Computed values

We ran transition-state theory on rev-vdW-DF2//r2SCAN+rVV10 on MoO2Br2 adsorbed on bare W(110) slab (1.13 nm² cell, gas at 10 Pa) (remark: this method missed its lab check on desorption; a lower, reacted state exists) and found that its base-10 logarithm of the equilibrium fractional coverage of the intact adsorbate at 250 °C, without reactions is 0.0.

When tricarbonyl(trimethylenemethane)ruthenium adsorbed on a full inhibitor layer of 1,3-diisopropylimidazol-2-ylidene (bound by IiPr + H* → C9H17N2*; 0.7 per nm²) on amorphous SiO2 with 4.1 OH per 100 Å² of surface (1.45 nm² cell, gas at 10 Pa) is calculated with transition-state theory on optB88-vdW//r2SCAN+rVV10 (remark: not checked against measurements; one patch of a glass that a learned potential made; the slab has a lower form; with estimated vibrations), the base-10 logarithm of the equilibrium fractional coverage of the intact adsorbate at 250 °C, without reactions is -6.0.

When tricarbonyl(2,3-dimethylbutadiene)ruthenium adsorbed on NH-functionalized TiN(111) with all sites of the next N plane taken by NH (0.93 nm² cell, gas at 10 Pa) is calculated with transition-state theory on optB88-vdW//r2SCAN+rVV10 (remark: not checked against measurements), the base-10 logarithm of the equilibrium fractional coverage of the intact adsorbate at 250 °C, without reactions is -7.5.

When HfCl4 adsorbed on a full inhibitor layer of 1,3-diisopropylimidazol-2-ylidene (bound by IiPr → C9H15N2* + ½ H2; 1.9 per nm²), less one molecule per cell, on bare Ru(0001) slab (1.57 nm² cell, gas at 10 Pa) is calculated with transition-state theory on optB88-vdW//r2SCAN+rVV10 (remark: not checked against measurements; with estimated vibrations), the base-10 logarithm of the equilibrium fractional coverage of the intact adsorbate at 250 °C, without reactions is 0.0.

When H2O adsorbed on a full inhibitor layer of 2,2,6,6-tetramethyl-3,5-heptanedione (enol) (bound by Hthd + OH* → C11H19O2* + H2O; 1.7 per nm²) on amorphous HfO2 with 6.7 OH per nm² (1.19 nm² cell, gas at 10 Pa) is calculated with transition-state theory on rev-vdW-DF2//r2SCAN+rVV10 (remark: r2SCAN+rVV10 missed its lab check on layers' densities and losses; one patch of a glass that a learned potential made), the base-10 logarithm of the equilibrium fractional coverage of the intact adsorbate at 250 °C, without reactions is -3.4.

When bis(ethylcyclopentadienyl)ruthenium adsorbed on a full inhibitor layer of (dimethylamino)trimethylsilane (bound by SiMe3(NMe2) → SiC5H14N* + ½ H2; 2.0 per nm²) on bare Cu(100) (1.01 nm² cell, gas at 10 Pa) is calculated with transition-state theory on rev-vdW-DF2//r2SCAN+rVV10 (remark: not checked against measurements; crowded by its periodic images; with estimated vibrations), the base-10 logarithm of the equilibrium fractional coverage of the intact adsorbate at 250 °C, without reactions is -8.2.